Calculated properties

r2SCAN predicts that YNi₃ZnAl (P2/m) has an unscreened Drude plasma frequency ħω_p of 4.88 eV, a lowest unscreened intraband plasma energy over electric-field directions of 4.42 eV, a first (lowest) plasmon energy of 14.41 eV, a −ε_1/ε_2 at 633 nm of 0.44, an opaque-surface solar absorptance α_sol of 35 % and a visible light transmission (VLT) through a 10 nm film of 30 %.
r2SCAN gives SrCaMgZn (P4mm) an unscreened Drude plasma frequency ħω_p of 4.52 eV, a lowest unscreened intraband plasma energy over electric-field directions of 4.21 eV, a first (lowest) plasmon energy of 9.11 eV, a −ε_1/ε_2 at 633 nm of 0.57, an opaque-surface solar absorptance α_sol of 32 % and a visible light transmission (VLT) through a 10 nm film of 39 %.